We ran LDA on a two-dimensional crystal of boron nitride (BN) and found that its electron affinity (EA) is 1.53 eV. When the (010) surface of In2AlP2Sb (Imm2) (4.2 Å film) is calculated with PBEsol, the electron affinity (EA) is 3.65 eV. When a two-dimensional crystal of trigonal GeBrI (P3m1) (2 layers thick) is calculated with r2SCAN (remark: doubtful), the electron affinity (EA) is 3.54 eV. We ran PBE+D3(BJ) on a sheet of BiSbSeTe2 (R3m) (2 layers) (remark: doubtful) and found that its electron affinity (EA) is 4.54 eV. We ran PBE on orthorhombic ordered Ga$_{0.5}$Al$_{0.5}$N(100) (Pmn2$_{1}$) (6.3 Å thick film) and found that its electron affinity (EA) is 3.64 eV. We ran PBE on the (010) surface of Mg3Zn2O5 (Immm) (4.3 Å film) and found that its electron affinity (EA) is 2.94 eV. We ran SCAN on monoclinic ordered Ga$_{0.5}$Al$_{0.5}$BN$_{2}$(010) (Cm) (7.1 Å thick film) and found that its electron affinity (EA) is 3.06 eV. When GaSe (phase not stated) is measured, the electron affinity is 3.35 eV. When a two-dimensional crystal of 3R-gallium monoselenide (2 layers thick) is calculated with LDA, the electron affinity (EA) is 4.06 eV.